DFT results

| formula | system | theory | mean interatomic distance from Pb to the ligand's sulfuryl O [Å] | average Pb–O distance to the hydroxo ligands [Å] | mean Pb–O(aqua) distance [Å] | number of hydrogen bonds donated to outer-sphere water molecules | number of solute–outer water hydrogen bonds with the solute as acceptor |
|---|---|---|---|---|---|---|---|
| aqueous [Pb(SO4)(OH)(H2O)3]⁻ | square pyramidal, singlet, ligand bound by 1 sulfuryl O; ligand, in any protonation state: sulfate | B3LYP-D4/C-PCM with 12 explicit outer waters | 2.575 | 2.293 | 2.683 | 5 | 10 |